magnesium manganese telluride MgMnTe2 (Cm, #8)
functional: SevenNet-l3i5 (machine-learned potential)
E_f: -0.52 eV/atom

MgSnCSe (R3m, #160)
functional: rSCAN
remark: doubtful: it includes the strain energy of another functional's geometry
E_f: 0.31 eV/atom

lead scandium niobium oxide Pb2ScNbO6 (Amm2, #38)
functional: PBEsol
E_f: -2.35 eV/atom

ZnPbPSb (Pmm2, #25)
functional: PET-MAD-S 1.6 (machine-learned potential)
E_f: -0.01 eV/atom

lithium bismuth vanadium oxide Li2BiVO6 (P4/m, #83)
functional: PBEsol
E_f: -1.60 eV/atom

indium gallium aluminum antimonide InGaAlSb3 (P3m1, #156)
functional: PBEsol
E_f: -0.09 eV/atom

ordered ScTa0.5Nb0.5O4 (I-4, #82)
functional: MACE-MPA-0+D3(BJ) (machine-learned potential)
E_f: -3.27 eV/atom

Ti2NiSi (I-4m2)
functional: PET-OMat-S (machine-learned potential)
E_f: -0.49 eV/atom

ordered In0.8Al0.2Sb (I-4, #82)
functional: SevenNet-0 (machine-learned potential)
E_f: -0.13 eV/atom

Sb2ScAlO6 (C2/m)
functional: PBEsol
E_f: -2.12 eV/atom

Rh3Co2B2C2 (P63/mmc, #194)
functional: PBE
E_f: 0.07 eV/atom

NiTi2 (Fm-3m)
functional: r²SCAN
E_f: 0.06 eV/atom
observed: NiTi2 (Fd-3m): formation enthalpy = -83.68 kJ/mol (298 K)